Calculated properties

Ni3PdFe3Mn (space group Imm2, No. 44); r2SCAN; electronic DOS in a window of about ±0.2 eV centered on the Fermi energy 0.617 states/eV per atom; spin polarization around the Fermi energy -56.15 %; highest spin magnetic moment among all atomic sites 3.707 μB
Hg2PbTe3 (space group P-3m1, No. 164); MACE-MPA-0 (machine-learned potential); C11 50.72 GPa; C12 38.08 GPa; C13 33.11 GPa; C33 55.88 GPa; C44 4.94 GPa
Al2NiRh4Cr (space group P4/mmm, No. 123); r2SCAN (remark: doubtful); formation energy per atom -0.61 eV atom⁻¹
C26H12S8 (space group P-1, No. 2); PBEsol+D3 (remark: doubtful: the cell may not be fully relaxed); harmonic mean of the directional hole effective masses 1.184 m_e
Ni5Ru4 (space group I4/mmm, No. 139); r2SCAN; V/N 11.9 Å^3/atom
ZrAgPO5 (space group C2/c, No. 15); PBEsol; formation energy per atom -2.37 eV atom⁻¹
SnHgCuAgTe4 (space group I-4, No. 82), +3% uniaxial strain parallel to [100]; HSE06; calculated smallest valence-to-conduction band gap at the same k-point 0.178 eV
NbFeBiSrO6 (space group R3, No. 146), -1.5% biaxial strain parallel to (0001); HSE06; calculated energy gap 2.30 eV